Simulation summary

At the r2SCAN+rVV10 level, monoclinic Ni3Sn4 (001) deposited on hexagonal SrAs (10-10) (remark: this method failed a lab check: work of separation) shows a work of separation per unit area of 1.31 J m-2.